Task: estimate the LDA on r2SCAN+rVV10 geometries result for the (010) 180° DW in polar Pca21-phase ZrO₂ (with the tetragonal pattern kept and the polar layers in register, at +2% biaxial strain across the polar axis) (remark: not checked against measurements; may be far too low, as this method favours a form midway through the step).
Answer: barrier for the whole wall to move one step (with oxygen staying in its cation tetrahedron) 19.8 mJ/m²

Task: estimate the LDA on r2SCAN+rVV10 geometries result for the (010) 180° DW in polar Pca21-phase Zr₀.₇₅Hf₀.₂₅O₂ (with the tetragonal pattern kept and the polar layers in register, cations ordered with one Hf in each 12-atom cell) (remark: not checked against measurements; may be far too low, as this method favours a form midway through the step).
Answer: barrier for the whole wall to move one step (with oxygen staying in its cation tetrahedron) 19.1 mJ/m²

Task: estimate the LDA on r2SCAN+rVV10 geometries result for the (010) 180° DW in polar Pca21-phase HfO₂ (with the tetragonal pattern kept and the polar layers in register, at -1% biaxial strain across the polar axis) (remark: not checked against measurements; may be far too low, as this method favours a form midway through the step).
Answer: barrier for the whole wall to move one step (with oxygen staying in its cation tetrahedron) 41.6 mJ/m²